DFT results

We ran transition-state theory on RPBE with r2SCAN+rVV10's prefactor on a V adatom on Al(111) (remark: the same calculation in r2SCAN+rVV10 missed its lab check on barriers) and found that its hopping rate per path in the easiest direction at 25 °C is 1e+11 s⁻¹.
When a H adatom on Pd(111) is calculated with transition-state theory on PBEsol (remark: the same calculation in r2SCAN+rVV10 missed its lab check on barriers; only a scale, as the barrier is under 3 kT), the hopping rate per path in the easiest direction at 400 °C is 8e+11 s⁻¹.
We ran transition-state theory on rev-vdW-DF2 with r2SCAN+rVV10's prefactor on an isolated sodium adatom on Ru(0001) at full hydrogen coverage of the fcc hollows (remark: the same calculation in r2SCAN+rVV10 missed its lab check on barriers) and found that its hopping rate per path in the easiest direction at 25 °C is 7e+10 s⁻¹ and its hopping rate per path in the easiest direction at 100 °C is 1.6e+11 s⁻¹.
When one Ni atom adsorbed on two epitaxial Ni monolayers constrained to the in-plane lattice of their Co(0001) substrate is calculated with transition-state theory on r2SCAN+rVV10 with RPBE's prefactor (remark: not checked against measurements; the added element's arrangement is assumed; only a scale, as the barrier is under 3 kT), the hopping rate per path in the easiest direction at 250 °C is 1.8e+11 s⁻¹ and the hopping rate per path in the easiest direction at 400 °C is 3.1e+11 s⁻¹.
When Co/Au(111) (single adatom, 3% biaxial compression) is calculated with transition-state theory on PBEsol with r2SCAN+rVV10's prefactor (remark: not checked against measurements; only a scale, as the barrier is under 3 kT), the hopping rate per path in the easiest direction at 100 °C is 2.2e+11 s⁻¹, the hopping rate per path in the easiest direction at 250 °C is 4.3e+11 s⁻¹ and the hopping rate per path in the easiest direction at 400 °C is 6.4e+11 s⁻¹.
We ran transition-state theory on PBEsol with r2SCAN+rVV10's prefactor on a single In adatom on monolayer WSe2 (remark: the same calculation in r2SCAN+rVV10 missed its lab check on barriers; only a scale, as the barrier is under 3 kT) and found that its hopping rate per path in the easiest direction at 250 °C is 7.7e+10 s⁻¹ and its hopping rate per path in the easiest direction at 400 °C is 1.4e+11 s⁻¹.
When a single Cr adatom on Rh(100) is calculated with transition-state theory on r2SCAN+rVV10 (remark: this method missed its lab check on barriers; the program warned about an electronic state; functionals disagree on its spin), the hopping rate per path in the easiest direction at 25 °C is 85 s⁻¹, the hopping rate per path in the easiest direction at 100 °C is 12000 s⁻¹, the hopping rate per path in the easiest direction at 250 °C is 3.2e+06 s⁻¹ and the hopping rate per path in the easiest direction at 400 °C is 7.2e+07 s⁻¹.
When a single Zn adatom on Si(100)-(2×1), with one OH and one H on each dimer, and every OH on the same side of the row is calculated with transition-state theory on PBEsol with r2SCAN+rVV10's prefactor (remark: the same calculation in r2SCAN+rVV10 missed its lab check on barriers; the adatom is only metastable, as it can react with the surface; the search for paths was incomplete; a saddle lies slightly off the traced path), the hopping rate per path in the easiest direction at 25 °C is 4.8e+09 s⁻¹, the hopping rate per path in the easiest direction at 100 °C is 2.2e+10 s⁻¹, the hopping rate per path in the easiest direction at 250 °C is 1.2e+11 s⁻¹ and the hopping rate per path in the easiest direction at 400 °C is 3.2e+11 s⁻¹.
When an individual Co adatom on Cu(111) in the presence of 0.25 ML of coadsorbed O is calculated with transition-state theory on r2SCAN+rVV10 (remark: not checked against measurements; the adatom is metastable, as it's lower once it enters or rearranges the surface; a lower route may have been missed; the added element's arrangement is assumed), the hopping rate per path in the easiest direction at 25 °C is 0.22 s⁻¹, the hopping rate per path in the easiest direction at 100 °C is 110 s⁻¹, the hopping rate per path in the easiest direction at 250 °C is 120000 s⁻¹ and the hopping rate per path in the easiest direction at 400 °C is 6.1e+06 s⁻¹.
We ran transition-state theory on r2SCAN+rVV10 on a Hf adatom on Pt(100) (remark: this method missed its lab check on barriers) and found that its hopping rate per path in the easiest direction at 25 °C is 7.9e-17 s⁻¹, its hopping rate per path in the easiest direction at 100 °C is 4.2e-11 s⁻¹, its hopping rate per path in the easiest direction at 250 °C is 0.00014 s⁻¹ and its hopping rate per path in the easiest direction at 400 °C is 0.58 s⁻¹.
We ran transition-state theory on r2SCAN+rVV10 on an isolated Pb adatom on the bare TaC(100) surface (remark: this method missed its lab check on barriers) and found that its hopping rate per path in the easiest direction at 25 °C is 7500 s⁻¹, its hopping rate per path in the easiest direction at 100 °C is 310000 s⁻¹, its hopping rate per path in the easiest direction at 250 °C is 2.1e+07 s⁻¹ and its hopping rate per path in the easiest direction at 400 °C is 2.2e+08 s⁻¹.
When a Ta adatom on Zr(0001) is calculated with transition-state theory on PBEsol (remark: the same calculation in r2SCAN+rVV10 missed its lab check on barriers; the search for paths was incomplete), the hopping rate per path in the easiest direction at 25 °C is 4e+08 s⁻¹, the hopping rate per path in the easiest direction at 100 °C is 2e+09 s⁻¹, the hopping rate per path in the easiest direction at 250 °C is 1.3e+10 s⁻¹ and the hopping rate per path in the easiest direction at 400 °C is 3.5e+10 s⁻¹.